We ran DFT-PBEsol on cubic perovskite caesium cadmium fluoride [Pm-3m] and found that its median energy of the optical transitions is 12.55 eV.